Calculated properties

Formula	Symmetry	Theory	Result
3R-InCuO$_{2}$	-	LDA+U	computed largest gap near E$_{F}$ 0.526 eV; computed energy separation between the highest filled and lowest empty states 0.526 eV
TiV2Se6	C2/m	rVV10	cell parameter a 16.18 angstrom; lattice parameter b 3.459 angstrom; cell length c 7.476 angstrom; density ρ 5.246 g/cm³; ⟨d$_{NN}$⟩ 2.517 angstrom; cell angle beta (conventional cell) 109.3 deg